When Cu3Rh3Se8 (space group R-3m, rhombohedral) is calculated with DFT-r2SCAN, the reflectance at a wavelength of 450 nm is 51 %, the reflectance at a wavelength of 550 nm is 44 %, the reflectance at a wavelength of 633 nm is 42 % and the reflectance at a wavelength of 650 nm is 42 %. When La2TiRh3P4 (space group P-4m2) is calculated with DFT-r2SCAN, the average QTAIM atomic volume of La is 20.2 Å³, the average QTAIM atomic volume of Ti is 11.0 Å³, the average QTAIM atomic volume of Rh is 17.7 Å³ and the average QTAIM atomic volume of P is 17.6 Å³. When GdIrSi (space group Pnma, orthorhombic) is calculated with DFT-r2SCAN, the Gd 5d partial density of states at the Fermi level per eV per Gd atom is 0.37, the Gd 4f partial density of states at the Fermi level per eV per Gd atom is 0.022, the Ir 5d partial density of states at the Fermi level per eV per Ir atom is 0.29 and the Si 3p partial density of states at the Fermi level per eV per Si atom is 0.20. When Nb2P (space group Pnma, orthorhombic) is calculated with DFT-r2SCAN, the average QTAIM atomic volume of Nb is 15.0 Å³ and the average QTAIM atomic volume of P is 17.6 Å³.